Computed values

Calculations on ZrNbAl<sub>4</sub> in F-43m with MACE-MPA-0 (machine-learned potential) yield a mean atomic volume of 16.9 Å3/atom.
Calculations on WMo<sub>3</sub>S<sub>6</sub>Te<sub>2</sub> in P3m1 with PBEsol+DMFT yield a largest persistent d-electron local moment in the paramagnet of 0.010 μB and a maximum equal-time d-shell moment of 1.755 μB.
With vdW-DF3-opt1, we obtain for RbBrF<sub>2</sub> in R-3m ((0001) in-plane biaxial strain of -2.25%) a lowest optical phonon frequency at Γ (imaginary shown as negative) of 79.95 cm⁻¹.
With rSCAN, we obtain for AlCu<sub>3</sub> in P4/mmm a computed band-gap energy of 0.00 eV.